Simulation summary

* CuGa$_{2}$PSeS [#20]: TM E$_{mix}$ (ref. CuGa$_{2}$PSe$_{2}$ and CuGa$_{2}$PS$_{2}$, both I$\bar{4}$m2) -0.965 meV per atom